First-principles data

## SnPb3O6 in No. 148, uniaxial [11-20] strain of -1%
DFT-LDA results
volume: 13.8 Å³ per atom

## Zr2HfScN in No. 123
mBEEF results
density of states within about 0.2 eV of the Fermi level: 0.898 states/eV per atom

## ZnCN2 in I-4m2
DFT-LDA results
elastic constant C13: 104.3 GPa
elastic constant C33: 340.2 GPa
elastic constant C44: 6.19 GPa
Poisson's ratio (Hill average): 0.411
longitudinal speed of sound in a polycrystal: 5.945 km/s
transverse speed of sound in a polycrystal: 2.315 km/s

## PNO2F6 in No. 12
HSE06+D3 results
lowest optical phonon at the zone centre (negative if imaginary): 42.38 cm⁻¹

## Sc6O in No. 162, at 2 GPa
DFT (PBEsol) results
remark: without LO-TO splitting
highest zone-center phonon frequency: 393 cm⁻¹

## CdMg3O4 in No. 129
DFT (r2SCAN) results
lowest optical phonon at the zone centre (negative if imaginary): 69.84 cm⁻¹

## IrLa2Ca in No. 160, at 2 GPa
DFT (PBEsol) results
remark: without LO-TO splitting
highest zone-center phonon frequency: 147 cm⁻¹

## Hg3ZnSe2Te2 in Pmm2
Stillinger-Weber (force field) results
volume: 29.4 Å³ per atom

## Hg3BeS4 in No. 121, -1% equibiaxial strain in (001)
GW (G0W0@r2SCAN) results
calculated band gap: 1.32 eV

## Mg2InPN4 in Pmn21
DFT (PBEsol) results
static dielectric constant: 9.7

## GaIn5P4Sb2 in No. 21
MACE-MPA-0 (machine-learned potential) results
elastic Debye temperature: 235.2 K

## Al3CuRu2 in No. 65, at 2.5 GPa
DFT (PBEsol) results
volume: 12.9 Å³ per atom

## Al2Mo3W3 in No. 155
mBEEF results
volume: 14.9 Å³ per atom

## Al2Ga5P3Sb4 in No. 160, biaxially strained by +3% in the (0001) plane, cell otherwise fixed
DFT (PBEsol) results
energy relative to the unstrained cell: 19.64 meV/atom
mean in-plane stress, positive in tension: 3.930 GPa

## Mo2Si in No. 140
SevenNet-l3i5 (machine-learned potential) results
remark: without LO-TO splitting
highest zone-center phonon frequency: 427 cm⁻¹

## HfZr3Au2 in P4mm
vdW-DF-cx results
density of states within about 0.2 eV of the Fermi level: 0.500 states/eV per atom